Simulation summary

compound	symmetry	system	expt.	theory	remark	result
Y$_{2}$Ni$_{7}$Pt$_{48}$Zn$_{7}$	Fm$\bar{3}$m	-	-	r2SCAN	-	ρ 18.10 g cm⁻³; energy relative to competing phases 28 meV atom⁻¹; cohesive energy of the solid 5.37 eV per atom; electronic DOS g(E$_{F}$) 0.88 per eV per atom
Hf4C2O	C2/m	-	-	r2SCAN	-	crystal elongation from the Wulff construction 1.04; flatness of the Wulff polyhedron 1.15; Wulff area fraction of the main facet family 46 %; Wulff-averaged surface energy 1.92 J m-2; energy of formation of a 5 nm nanocrystal -1.177 eV per atom; equilibrium morphology sphericity 0.87
HfTaC2	R-3m	-	Ta0.5Hf0.5C (alloy, rock salt, Fm-3m): density = 13.6 g/cm³ (X-ray diffraction)	r2SCAN	-	ρ 13.58 g cm⁻³; energy relative to competing phases -14 meV atom⁻¹; cohesive energy of the solid 8.32 eV per atom; electronic DOS g(E$_{F}$) 0.27 per eV per atom
Mg3Nb6O11	P-3m1	(0001) surface	-	band alignment in G0W0 (on r2SCAN's bands)	-	G0W0 ionization potential 4.06 eV; G0W0 electron affinity of the most stable surface 2.86 eV
corundum-type dicobalt trioxide	-	-	-	r2SCAN+U	-	magnetic moment 0.00 Bohr magnetons per atom
V$_{2}$W$_{3}$O$_{12}$	Cmm2	-	-	r2SCAN	the magnetic order is undecided	largest atom-resolved magnetic moment 1.59 μ_B; saturation magnetization 0.00 T; abs(P(E$_{F}$)) 0.00 %; ferromagnetic stabilization energy relative to the lowest competing magnetic order -2 meV per magnetic atom
tungsten(IV) oxide (WO$_{2}$)	P4$_{2}$/mnm	-	-	r2SCAN+U	-	compression modulus 260 GPa
AgBi$_{3}$	Imm2	-	-	r2SCAN+rVV10	-	ρ 10.61 g cm⁻³; energy relative to competing phases 164 meV atom⁻¹; cohesive energy of the solid 2.54 eV per atom; electronic DOS g(E$_{F}$) 0.43 per eV per atom